Calculations on a (110)-oriented cubic BAs surface (22.0 Å thick film) with r2SCAN yield a surface energy of 1.61 J/m².
Calculations on a (010) thin film of LaNi2Zn5 (≈7-Å-thick layer, indices in the ordered crystal's lattice basis) with SCAN+rVV10 yield a density of states within about 0.2 eV of the Fermi level of 0.504 states/eV per atom.
Calculations on Ti2Co3NiSi3Ge (space group P1) with PET-OMat-S (machine-learned potential) yield a volume of 13.2 Å³ per atom.
Calculations on BaCa2P2 (space group P-3m1) with r2SCAN yield a lattice constant a of 4.767 Å and a lattice constant c of 7.854 Å.
Calculations on a Cd-for-Zn substitution in Pd8AuZn2 (space group Immm) (substituted fraction x = 1/6) with r2SCAN yield a substitution energy of 0.58 eV.
With PBEsol, we obtain for a (001)-oriented MoSn2O6 surface (space group P42/mnm) (19.4 Å thick film) a calculated band gap of 0.00 eV.
Calculations on Mg2Ir3Zn6 (space group C2/m) with HSE06 yield a calculated band gap of 0.00 eV.
Calculations on ZrPdAg (space group I4mm) with PBEsol yield a volume of 17.5 Å³ per atom.